Calculated properties

[HISS+SOC] Al₂TaNbO₈ (#71): theoretical energy band gap = 4.09 eV